DFT results

amorphous Ga-Zn oxide (Ga:Zn = 5:1), O atom (bonded to 4 Ga; to 3 Ga without the defect; 3.36 Å from the defect) at interstitial H (charge -1; as a hydroxyl; nearest metals Zn at 2.2 Å, Ga at 2.6 Å, Ga at 2.7 Å, Ga at 2.8 Å and Ga at 2.9 Å) by DFT (r2SCAN) (remark: such values missed their lab check; a learned potential made the glass; metals trap two of the electrons; includes a lasting rearrangement of the glass) -> ¹⁷O C_Q -3.04 MHz, asymmetry parameter of the nuclear quadrupole interaction 0.64
non-crystalline Ga-Zn oxide of metal composition Ga:Zn = 1:1, O atom (bonded to 2 Ga and 1 Zn; 3.77 Å from the defect) at an O vacancy holding two H (charge +2; as one H on metal and a hydroxyl; the missing O was bonded to 2 Ga and 1 Zn; nearest metals Ga at 1.5 Å, Zn at 2.4 Å, Ga at 2.5 Å, Zn at 3.1 Å and Zn at 3.3 Å) by HSE06 on r2SCAN geometries (remark: such values missed their lab check; a learned potential made the glass) -> ¹⁷O C_Q 5.06 MHz
amorphous indium gallium zinc oxide with an atomic ratio of In:Ga:Zn = 1:2:1, O atom (bonded to 2 In and 2 Ga; 2.73 Å from the defect) at an O vacancy holding one H (charge +1; as H on metal; the missing O was bonded to 1 In and 2 Ga; nearest metals Ga at 1.6 Å, Ga at 2.8 Å, In at 2.8 Å, In at 2.9 Å and Zn at 3.2 Å) by HSE06 on r2SCAN geometries (remark: such values missed their lab check; a learned potential made the glass) -> ¹⁷O C_Q 3.62 MHz
amorphous In-Zn oxide (In:Zn = 1:5), O atom (bonded to 2 In and 2 Zn; 3.07 Å from the defect) at an O vacancy (charge 0; the missing O was bonded to 4 Zn; nearest metals Zn at 1.7 Å, Zn at 1.7 Å, Zn at 1.8 Å, Zn at 2.4 Å and Zn at 3.2 Å) by LAK on r2SCAN geometries (remark: such values missed their lab check; a learned potential made the glass) -> ¹⁷O C_Q -1.77 MHz
non-crystalline Ga2O3, O atom (bonded to 3 Ga; 2.79 Å from the defect) at an O vacancy holding one H (charge -1; as H on metal; the missing O was bonded to 3 Ga; nearest metals Ga at 1.4 Å, Ga at 1.7 Å, Ga at 2.1 Å, Ga at 3.1 Å and Ga at 3.5 Å) by HSE06 on r2SCAN geometries (remark: such values missed their lab check; a learned potential made the glass; metals trap two of the electrons) -> ¹⁷O C_Q 6.34 MHz
non-crystalline In-Zn oxide of metal composition In:Zn = 1:2, O atom (bonded to 4 Zn; 2.92 Å from the defect) at an O vacancy holding one H (charge -1; as H on metal; the missing O was bonded to 3 In and 2 Zn; nearest metals In at 1.8 Å, Zn at 2.1 Å, In at 2.3 Å, In at 2.8 Å and Zn at 2.9 Å) by DFT (r2SCAN) (remark: such values missed their lab check; a learned potential made the glass; it may ionize in a larger cell; metals trap two of the electrons, and in HSE06 such forms are almost never as stable as charge +1) -> ¹⁷O C_Q 2.95 MHz, asymmetry parameter of the nuclear quadrupole interaction 0.33
amorphous In-Ga oxide (In:Ga = 1:2), O atom (bonded to 3 Ga; 2.61 Å from the defect) at interstitial H (charge +1; as a hydroxyl; nearest metals Ga at 2.5 Å, Ga at 2.7 Å, Ga at 2.7 Å, In at 2.7 Å and Ga at 3.3 Å) by HSE06 on r2SCAN geometries (remark: such values missed their lab check; a learned potential made the glass) -> ¹⁷O C_Q 4.87 MHz
non-crystalline In-Ga oxide of metal composition In:Ga = 1:1, O atom (bonded to 1 In and 2 Ga; 3.20 Å from the defect) at interstitial H (charge +1; as a hydroxyl; nearest metals Ga at 2.4 Å, Ga at 2.7 Å, In at 2.8 Å, In at 2.8 Å and In at 2.8 Å) by LAK on r2SCAN geometries (remark: such values missed their lab check; a learned potential made the glass) -> ¹⁷O C_Q 5.03 MHz
amorphous Ga-Zn oxide (Ga:Zn = 1:2), O atom (bonded to 1 Ga and 2 Zn at 1.85 to 1.92 Å), defect-free, quenched sample 6 by LAK on r2SCAN geometries (remark: such values missed their lab check; a learned potential made the glass) -> ¹⁷O C_Q 4.30 MHz
non-crystalline In-Zn oxide of metal composition In:Zn = 1:1, O atom (bonded to 3 In and 1 Zn; 3.27 Å from the defect) at an O vacancy with one H 3.4 Å away (charge -1; as H on metal; the missing O was bonded to 3 In and 1 Zn; the metals nearest to the vacant site are Zn at 1.6 Å, In at 1.9 Å, In at 1.9 Å, In at 2.8 Å and In at 3.4 Å) by DFT (r2SCAN) (remark: such values missed their lab check; a learned potential made the glass; it may ionize in a larger cell; metals trap two of the electrons, and in HSE06 such forms are almost never as stable as charge +1) -> ¹⁷O C_Q 2.80 MHz, asymmetry parameter of the nuclear quadrupole interaction 0.40
non-crystalline In-Zn oxide of metal composition In:Zn = 2:1, O atom (bonded to 2 In and 2 Zn at 1.95 to 2.42 Å), non-defective cell, melt-quench realization 3 by r2SCAN with semicore states (remark: such values missed their lab check; a learned potential made the glass; the sign means little, as η is near 1) -> ¹⁷O C_Q 1.68 MHz
non-crystalline Ga-Zn oxide of metal composition Ga:Zn = 2:1, O atom (bonded to 2 Ga and 1 Zn; 3.19 Å from the defect) at an O vacancy (charge 0; the missing O was bonded to 3 Ga; nearest metals Ga at 1.4 Å, Ga at 1.5 Å, Ga at 2.8 Å, Ga at 3.4 Å and Ga at 3.6 Å) by HSE06 on r2SCAN geometries (remark: such values missed their lab check; a learned potential made the glass; includes a lasting rearrangement of the glass; the sign means little, as η is near 1) -> ¹⁷O C_Q -5.37 MHz
amorphous indium gallium zinc oxide with an atomic ratio of In:Ga:Zn = 2:3:1, O atom (bonded to 3 Ga; 3.64 Å from the defect) at interstitial H (charge -1; as a hydroxyl; nearest metals Zn at 2.3 Å, Zn at 2.4 Å, In at 2.6 Å, Ga at 2.6 Å and Ga at 2.7 Å) by LAK on r2SCAN geometries (remark: such values missed their lab check; a learned potential made the glass; metals trap two of the electrons, and in HSE06 such forms are almost never as stable as charge +1; includes a lasting rearrangement of the glass) -> ¹⁷O C_Q 4.78 MHz
amorphous indium gallium zinc oxide with an atomic ratio of In:Ga:Zn = 1:3:2, O atom (bonded to 2 In and 2 Ga; 3.96 Å from the defect) at interstitial H (charge -1; as a hydroxyl; nearest metals Ga at 2.3 Å, Zn at 2.4 Å, Zn at 2.7 Å, In at 2.8 Å and Ga at 2.8 Å) by LAK on r2SCAN geometries (remark: such values missed their lab check; a learned potential made the glass; metals trap two of the electrons, and in HSE06 such forms are almost never as stable as charge +1; includes a lasting rearrangement of the glass) -> ¹⁷O C_Q 3.35 MHz
amorphous Ga-Zn oxide (Ga:Zn = 1:5), O atom (bonded to 1 Ga and 2 Zn; 3.37 Å from the defect) at an O vacancy holding two H (charge +2; as one H on metal and a hydroxyl; the missing O was bonded to 2 Ga and 1 Zn; nearest metals Ga at 1.7 Å, Zn at 2.0 Å, Ga at 2.9 Å, Zn at 3.0 Å and Ga at 3.3 Å) by DFT (r2SCAN) (remark: such values missed their lab check; a learned potential made the glass) -> ¹⁷O C_Q -4.66 MHz, asymmetry parameter of the nuclear quadrupole interaction 0.82
amorphous In-Ga-Zn oxide (In:Ga:Zn = 3:2:1), O atom (neighbours Ga at 1.93 Å (which has 4 O), In at 2.04 Å (4 O), In at 2.20 Å (5 O), In at 2.50 Å (5 O); 2.03 Å from the defect) at an O vacancy (charge +2; the missing O was bonded to 1 In, 1 Ga and 1 Zn; nearest metals Ga at 2.1 Å, Zn at 2.1 Å, In at 2.2 Å, Ga at 3.1 Å and Ga at 3.3 Å) by LAK on r2SCAN geometries (remark: such values missed their lab check; a learned potential made the glass) -> ¹⁷O C_Q 2.35 MHz, asymmetry parameter of the nuclear quadrupole interaction 0.45
amorphous In-Zn oxide (In:Zn = 1:3), O atom (bonded to 1 In and 2 Zn at 1.85 to 2.06 Å), defect-free, quenched sample 6 by LAK on r2SCAN geometries (remark: such values missed their lab check; a learned potential made the glass) -> ¹⁷O C_Q 4.49 MHz
non-crystalline In-Ga oxide of metal composition In:Ga = 1:5, O atom (bonded to 1 In and 2 Ga at 1.82 to 2.11 Å), non-defective cell, melt-quench realization 7 by LAK on r2SCAN geometries (remark: such values missed their lab check; a learned potential made the glass) -> ¹⁷O C_Q 5.65 MHz
amorphous indium gallium zinc oxide with an atomic ratio of In:Ga:Zn = 2:1:3, O atom (bonded to 2 In and 2 Zn at 2.03 to 2.20 Å), non-defective cell, melt-quench realization 6 by r2SCAN with semicore states (remark: such values missed their lab check; a learned potential made the glass) -> ¹⁷O C_Q 2.93 MHz
amorphous In-Ga oxide (In:Ga = 2:1), O atom (bonded to 4 In; 3.69 Å from the defect) at an O vacancy holding one H (charge +1; as H on metal; the missing O was bonded to 2 In and 1 Ga; nearest metals Ga at 1.9 Å, In at 2.1 Å, In at 2.7 Å, In at 3.3 Å and In at 3.5 Å) by DFT (r2SCAN) (remark: such values missed their lab check; a learned potential made the glass; the sign means little, as η is near 1) -> ¹⁷O C_Q -1.90 MHz, asymmetry parameter of the nuclear quadrupole interaction 0.97
amorphous indium gallium zinc oxide with an atomic ratio of In:Ga:Zn = 2:1:2, O atom (bonded to 3 In; 2.63 Å from the defect) at an O vacancy with one H 2.1 Å away (charge -1; as H on metal; the missing O was bonded to 3 In and 1 Zn; the metals nearest to the vacant site are Zn at 1.7 Å, In at 1.7 Å, In at 2.1 Å, In at 2.6 Å and Zn at 3.6 Å) by DFT (r2SCAN) (remark: such values missed their lab check; a learned potential made the glass; it may ionize in a larger cell; metals trap two of the electrons, and in HSE06 such forms are almost never as stable as charge +1) -> ¹⁷O C_Q 3.50 MHz, asymmetry parameter of the nuclear quadrupole interaction 0.42
non-crystalline In-Ga oxide of metal composition In:Ga = 3:1, O atom (bonded to 3 In and 1 Ga; 3.44 Å from the defect) at an O vacancy (charge +2; the missing O was bonded to 3 In and 1 Ga; nearest metals In at 1.9 Å, In at 2.2 Å, Ga at 2.4 Å, In at 2.6 Å and In at 3.3 Å) by DFT (r2SCAN) (remark: such values missed their lab check; a learned potential made the glass) -> ¹⁷O C_Q 2.63 MHz, asymmetry parameter of the nuclear quadrupole interaction 0.77
amorphous indium gallium zinc oxide with an atomic ratio of In:Ga:Zn = 4:1:1, O atom (bonded to 3 In and 1 Zn; to 2 In and 1 Zn without the defect; 3.60 Å from the defect) at an O vacancy holding two H (charge +2; as one H on metal and a hydroxyl; the missing O was bonded to 4 In; nearest metals In at 2.1 Å, In at 2.3 Å, In at 2.5 Å, In at 2.6 Å and Ga at 3.3 Å) by HSE06 on r2SCAN geometries (remark: such values missed their lab check; a learned potential made the glass) -> ¹⁷O C_Q 3.80 MHz
amorphous In-Zn oxide (In:Zn = 5:1), O atom (bonded to 2 In and 2 Zn; 3.59 Å from the defect) at interstitial H (charge +1; as a hydroxyl; nearest metals Zn at 2.5 Å, In at 2.6 Å, In at 2.7 Å, In at 2.9 Å and In at 3.1 Å) by DFT (r2SCAN) (remark: such values missed their lab check; a learned potential made the glass) -> ¹⁷O C_Q 2.60 MHz, asymmetry parameter of the nuclear quadrupole interaction 0.54
amorphous In2O3, O atom (bonded to 4 In; to 3 In without the defect; 3.82 Å from the defect) at interstitial H (charge -1; as a hydroxyl; nearest metals In at 2.5 Å, In at 2.6 Å, In at 2.8 Å, In at 2.9 Å and In at 3.3 Å) by LAK on r2SCAN geometries (remark: such values missed their lab check; a learned potential made the glass; it may ionize in a larger cell; metals trap two of the electrons, and in HSE06 such forms are almost never as stable as charge +1) -> ¹⁷O C_Q 2.68 MHz
amorphous In-Ga-Zn oxide (In:Ga:Zn = 1:3:6), O atom (bonded to 2 In, 1 Ga and 1 Zn; 2.70 Å from the defect) at an O vacancy holding one H (charge -1; as H on metal; the missing O was bonded to 3 In and 1 Zn; nearest metals In at 2.1 Å, Zn at 2.3 Å, In at 2.4 Å, In at 2.4 Å and In at 3.1 Å) by LAK on r2SCAN geometries (remark: such values missed their lab check; a learned potential made the glass; it may ionize in a larger cell; metals trap two of the electrons, and in HSE06 such forms are almost never as stable as charge +1) -> ¹⁷O C_Q 2.46 MHz
amorphous indium gallium zinc oxide with an atomic ratio of In:Ga:Zn = 3:1:2, O atom (neighbours Ga at 1.85 Å (which has 4 O), Zn at 1.96 Å (3 O), In at 2.06 Å (5 O), Zn at 2.43 Å (6 O); 2.9 Å from the defect) at an O vacancy holding two H (charge 0; as two H on metals; the missing O was bonded to 1 In and 2 Zn; nearest metals Zn at 2.0 Å, In at 2.0 Å, Zn at 2.3 Å, In at 3.2 Å and Ga at 3.5 Å) by LAK on r2SCAN geometries (remark: such values missed their lab check; a learned potential made the glass; the sign means little, as η is near 1) -> ¹⁷O C_Q 3.05 MHz, asymmetry parameter of the nuclear quadrupole interaction 0.94
amorphous indium gallium zinc oxide with an atomic ratio of In:Ga:Zn = 5:1:3, O atom (bonded to 4 In; 2.78 Å from the defect) (the lower in coupling of 2 such) at an O vacancy (charge 0; the missing O was bonded to 4 In; nearest metals In at 1.8 Å, In at 1.9 Å, In at 1.9 Å, In at 3.6 Å and In at 3.7 Å) by HSE06 on r2SCAN geometries (remark: such values missed their lab check; a learned potential made the glass) -> ¹⁷O C_Q -2.78 MHz
amorphous In-Ga-Zn oxide (In:Ga:Zn = 3:1:1), O atom (bonded to 2 In and 1 Zn; 2.79 Å from the defect) at an O vacancy holding one H (charge -1; as H on metal; the missing O was bonded to 3 In and 1 Ga; nearest metals Ga at 1.6 Å, In at 1.8 Å, In at 2.3 Å, In at 2.7 Å and In at 3.4 Å) by LAK on r2SCAN geometries (remark: such values missed their lab check; a learned potential made the glass; metals trap two of the electrons, and in HSE06 such forms are almost never as stable as charge +1) -> ¹⁷O C_Q 5.37 MHz